Simulation summary

Task: estimate the r2SCAN with spin–orbit coupling result for monoclinic NaTl₂In₃Br₆ (No. 12).
Answer: spin splitting of the valence band 0.00 meV, linear spin-splitting coefficient for holes 0.00 eV Å, energy separation of the spin-split conduction bands 0.00 meV and conduction-band spin-splitting coefficient α 0.00 eV Å

Task: estimate the r2SCAN+rVV10 result for triclinic C₁₈H₂₀N₈O₂Pd (No. 2).
Answer: density-of-states mass of conduction electrons 5.1 m₀, conduction-band effective DOS at 300 K 2.9e+20 cm⁻³, CB1–CB2 separation 1.28 eV, mh* 6.2 m₀, DOS effective mass m*_DOS (holes) 8.0 m₀ and valence-band effective DOS at 300 K 5.7e+20 cm⁻³